Computed values

We ran r2SCAN+rVV10 on r2SCAN geometries on cleavage along a (0001) plane doped with P at Ru sites in Ru [P63/mmc, no. 194] (P coverage 3.95 atoms nm⁻² or 1 per 4 primitive 1×1 cells, no net cell charge, cleavage through a 2.13 Å interlayer gap) (remark: the same calculation in r2SCAN missed its lab check) and found that its change in the relaxed work of separation per P atom (its segregation energy from the crystal to the new surface, negative if it embrittles) is -1.80 eV and its relative change in the relaxed work of separation (from the pure crystal's) is -17.4 %.
We ran PBEsol on rescaled r2SCAN geometries on cleavage along a (100) plane doped with P at Si sites in Si [Fd-3m, no. 227] (P coverage 1.69 atoms nm⁻² or 1 per 4 primitive 1×1 cells, no net cell charge, cleavage through a 1.36 Å interlayer gap) (remark: not checked against measurements; may be of another magnetic state) and found that its change in the relaxed work of separation per P atom (its segregation energy from the crystal to the new surface, negative if it embrittles) is -1.01 eV, its relative change in the relaxed work of separation (from the pure crystal's) is -10.3 % and its relaxed work of separation (both faces together) is 2.40 J/m².
When cleavage along a (111) plane doped with P at Al sites in Al [Fm-3m, no. 225] (P coverage 3.63 atoms nm⁻² or 1 per 4 primitive 1×1 cells, no net cell charge, cleavage through a 2.30 Å interlayer gap) is calculated with RPBE on rescaled r2SCAN geometries (remark: the same calculation in r2SCAN missed its lab check), the change in the relaxed work of separation per P atom (its segregation energy from the crystal to the new surface, negative if it embrittles) is -0.84 eV and the relative change in the relaxed work of separation (from the pure crystal's) is -31.2 %.
When cleavage along a (0001) plane doped with P at Co sites in Co [P63/mmc, no. 194] (P coverage 4.78 atoms nm⁻² or 1 per 4 primitive 1×1 cells, no net cell charge, cleavage through a 1.98 Å interlayer gap) is calculated with r2SCAN+rVV10 on rescaled PBEsol geometries (remark: the same calculation in PBEsol missed its lab check), the change in the relaxed work of separation per P atom (its segregation energy from the crystal to the new surface, negative if it embrittles) is -1.09 eV and the relative change in the relaxed work of separation (from the pure crystal's) is -16.4 %.